DFT results

Ga8NiY2 (P4/mmm) by r2SCAN → gallium 4p occupation number per atom 2.0, Ga 4p-band center vs. E_F (occupied states) -3.59 eV